r2SCAN+rVV10//rev-vdW-DF2 gives the reaction TiBr4(g) + 7/3 Al(CH3)2Cl(g) + 7/2 H2(g) → TiAl(s) + 4/3 AlBr3(g) + 14/3 CH4(g) + 7/3 HCl(g) (remark: this method missed its lab check, putting depositions too far uphill) an electronic reaction energy of -0.44 eV, a reaction free energy with each gas at 1 bar (200 °C) of -0.48 eV, a reaction free energy with each gas at 1 bar (300 °C) of -0.56 eV and a reaction free energy with each gas at 1 bar (400 °C) of -0.63 eV.
r2SCAN+rVV10//rev-vdW-DF2 gives the splitting of surface-bound N2H4 into 2 surface-bound NH2 fragments on molybdenum(110) with a pre-existing bromine coverage of 3.6 atoms per nm² (surface cell area 1.12 nm²) (remark: not checked against measurements) a reaction energy (each species adsorbed separately) of -2.69 eV.
RPBE//rev-vdW-DF2 predicts that adsorbed OH on silicon-terminated MoSi2(10-11) (hexagonal polymorph) (remark: the same calculation in rev-vdW-DF2 missed its lab check) has a formation energy (against H2O(g) and H2(g)) of -0.69 eV.
r2SCAN-D4//ωB97X-D3(BJ) gives the gas-phase electron-impact dissociative ionization e + Nb(SiH3)F4 → Nb(SiH3)F3⁺ + F + 2e (remark: not checked against measurements; a ground state's spin is unsure) a thermochemical threshold energy at 0 K of 13.14 eV.
LC-ωPBE-D3(BJ)/SMD//B3LYP-D4 predicts that the aqueous SiF3-OSi(OH)3 + F⁻ reaction (Si–O cleavage, SiO2 cluster model) (3 extra explicit H2O, [etchant] = 1 M, associative pathway) (remark: this method missed its lab check; the change with temperature is unreliable) has a log10 of the Eyring rate per bond in s⁻¹ (80 °C, 1 mol/L of etchant) of 7.0.
r2SCAN+rVV10 with HSE06 band edges + a hydrogenic model with r2SCAN's band mass gives Al_i in 2H-MoTe2 (P63/mmc) (best-case growth conditions for incorporation, μ_Al = -0.78 eV with the elemental standard state as zero) (remark: a lower state may be missing; not checked against measurements) a formation energy with Fermi level at valence band top (charge 0) of 3.05 eV.
PBE0-D3(BJ)//ωB97X-D3(BJ) gives the gas-phase dissociative ionization e⁻ + WCp2 → WCp + Cp⁺ + 2 e⁻ (remark: not checked against measurements; a ground state's spin is unsure; a structure keeps a stray imaginary mode) a thermochemical threshold energy at 0 K of 14.08 eV.
rev-vdW-DF2 predicts that the surface step Ti(CH3)Cl3* + H* ⟶ TiCl3* + CH4* on C54-type TiSi2(111) terminated by Si (remark: this method missed its lab check) has an activation barrier from the separately adsorbed reactants of 0.86 eV.
r2SCAN ΔSCF on r2SCAN+rVV10 geometries predicts that an Al atom (in CH3Al; bonded to C, and to O and 2 Ir of the surface) of reacted AlHMe2 (split into CH3Al (on Ir and O), H (on Ir) and CH3 (on O)) on 0.25 ML O(fcc)/Ir(111)-(2×2) (adsorption density 0.98 nm⁻²) (remark: its lab check passed, but had no case like this; its calibration, in a metal, may not carry over; other products may be lower) has a core-level Al 2p3/2 binding energy (from the Fermi level, calibrated to one measured line) of 72.60 eV.
r2SCAN ΔSCF on r2SCAN+rVV10 geometries predicts that a surface Ni atom (bonded to 6 Al and 3 Ni, and to C of the adsorbate; level with the adsorbate-free surface's top heavy atom; one of 2 alike) beside reacted CF2 (split into CF (on Al and Ni) and F (on Al)) on clean (110)-oriented NiAl surface (adsorption density 1.08 nm⁻²) (remark: its lab check passed, but had no case like this; other products may be lower) has a core-level Ni 2p3/2 binding energy (from the Fermi level, calibrated to one measured line) of 852.83 eV, a core-level Ni 2p3/2 binding-energy shift (relative to the substrate's own line) of -0.04 eV, an initial-state part of the Ni 2p3/2 shift (relative to the substrate's own line) of 0.04 eV and a final-state (screening) part of the Ni 2p3/2 shift (relative to the substrate's own line) of -0.08 eV.
scalar-relativistic r2SCAN predicts that a free pair of neutral lithium and iron atoms (spin-polarized (unrestricted), lowest state found) has an expectation value of S² (0.07 Å apart) of 0.75, an expectation value of S² (0.1 Å apart) of 0.75, an expectation value of S² (0.125 Å apart) of 0.75, an expectation value of S² (0.15 Å apart) of 0.75, an expectation value of S² (0.2 Å apart) of 0.75 and an expectation value of S² (0.25 Å apart) of 0.75.
r2SCAN with semicore states predicts that an O atom (bonded to 3 In and 1 Ga at 1.97 to 2.22 Å) in amorphous In-Ga mixed oxide with a molar In-to-Ga ratio of 3:1 (no defects, quench #3) (remark: such values missed their lab check; a learned potential made the glass) has a quadrupole coupling C_Q of ¹⁷O of -2.89 MHz.
LAK predicts that hexagonal YNi3Ga2 (P6/mmm) (after r2SCAN structural relaxation) has a ballistic conductance per area (across the (0001) plane) of 0.832 ×10¹⁵ S/m², a ballistic conductance per area (across the (10-10) plane) of 0.251 ×10¹⁵ S/m², a ballistic conductance per area (across the (11-20) plane) of 0.246 ×10¹⁵ S/m² and a ballistic conductance per area (across the (10-11) plane) of 0.753 ×10¹⁵ S/m².
r2SCAN on r2SCAN+rVV10 geometries predicts that a Cl atom (in Cl4Ta; bonded to Ta, and to Si of the surface) of reacted TaCl5 (split into Cl4Ta (on Si) and Cl (on Si)) on bare Si(100) p(2×2) surface with tilted dimers (adsorption density 0.85 nm⁻²) (remark: other products may be lower) has a Bader charge of Cl (ground state) of -0.71 e, a Bader charge of Cl (with the core hole, counting its charge) of -0.06 e and an adsorbate's gain of Bader electrons with the core hole (which overstates the charge transfer) of 0.31.
r2SCAN with HSE06 band edges predicts that interstitial Si in α-AlF3 (R-3c) (in the growth that favours it most, with chemical potentials relative to the elements of 0 eV for Si) (remark: a lower state may be missing; not checked against measurements) has a formation energy with Fermi level at valence band top (charge +1) of 0.96 eV, a formation energy with Fermi level at valence band top (charge 0) of 7.07 eV, a formation energy with Fermi level at valence band top (charge -1) of 15.69 eV and a formation energy with Fermi level at valence band top (charge -2) of 25.24 eV.
r2SCAN+rVV10 gives wurtzite GaN with Mg on 12.5% of the cation sites and Mo on 4.17% of the cation sites (stress-free, one quasi-random Ga40Mg6Mo2N48 cell, single domain) (remark: not checked against measurements) a piezoelectric constant e33 of 0.99 C/m², a piezoelectric constant e31 of -0.42 C/m², a piezoelectric constant e15 of -0.26 C/m² and a piezoelectric constant e31,f of a clamped film of -0.72 C/m².
r2SCAN-D4 on a saddle from the learned potential OrbMol-v2 predicts that the gas-phase ligand substitution of WF6 with SiH3N(CH3)2, giving W(N(CH3)2)F5 and releasing SiH3F (remark: not checked against measurements; DFT didn't confirm this saddle) has a transition-state electronic energy relative to the separated reactants (singlet path) of 15.2 kJ/mol.
ωB97X-D3(BJ) gives the transition state of the gas-phase protolysis Si(CH3)3(N(CH3)2) + N2H4 → Si(CH3)2(N(CH3)2)(NHNH2) + CH4 (reaction path with 2S+1 = 1) a H-C distance (forming bond) of 1.61 Å and a H-C Mayer bond order (forming bond) of 0.36.
HSE06 on r2SCAN geometries gives a Zn atom (bonded to 4 O; 3.63 Å from the defect) at interstitial H (charge -1; as H on metal; nearest metals Zn at 1.7 Å, In at 2.0 Å, Zn at 2.4 Å, Ga at 3.2 Å and In at 3.2 Å) in amorphous phase of In-Ga-Zn-O with 4:2:3 cation stoichiometry (remark: such values missed their lab check; a learned potential made the glass; usually not the lowest form at this charge) a quadrupole coupling C_Q of ⁶⁷Zn of 22.1 MHz.
ωB97M(2)//PBE0-D3(BJ) gives the gas-phase reaction SiF4(PMe3) → SiF4 + PMe3 (remark: not checked against measurements) a bond dissociation enthalpy at 298 K of 13.3 kJ/mol.
RPBE on r2SCAN+rVV10 geometries predicts that a shorted capacitor of wurtzite AlN (0001) between NbN(110) electrodes (8 cation planes thick, rock-salt NbN strained to fit the film, abrupt single-domain model) (remark: not checked against measurements) has an out-of-plane electric field in the film (negative if it opposes the polarization) of -3.8 MV/cm.
a mean-field microkinetic model on optB88-vdW//rev-vdW-DF2 (worse than guessing on published processes) predicts that thermal ALD of CuAl2 on Al-terminated θ-CuAl2(001) from Cu(dmap)2, then AlH(CH3)2 (doses: 10 Pa for 2 s then 100 Pa for 10 s, with 5 s purges, dmap: 1-dimethylamino-2-propoxide) (remark: this model missed its lab check; the precursor already loosens a ligand as it lands; the model has no sink for the precursor's carbon, so any that stays limits growth; saturation is unsure, as dense layers rebuild the surface; the cycles deposit an excess of the co-reactant's metal, off the film's composition, with solid AlN favoured; the co-reactant alone keeps depositing its own metal) has a net Al growth per cycle (200 °C) of 75 atoms/nm² and a net Cu growth per cycle (200 °C) of 1.5 atoms/nm².
CCSD(T)//ωB97X-D3(BJ) gives gaseous WCl2(OH) (name: dichloro(hydroxo)tungsten) (remark: not checked against measurements; a ground state's spin is unsure) an adiabatic ionization energy of 7.69 eV, an adiabatic electron affinity of 1.36 eV and an anion vertical detachment energy of 1.44 eV.
r2SCAN with semicore states predicts that an O atom (bonded to 3 In and 1 Zn at 2.13 to 2.24 Å) in amorphous phase of In-Ga-Zn-O with 10:1:1 cation stoichiometry (no defects, quench #2) (remark: such values missed their lab check; a learned potential made the glass) has a quadrupole coupling C_Q of ¹⁷O of 1.40 MHz.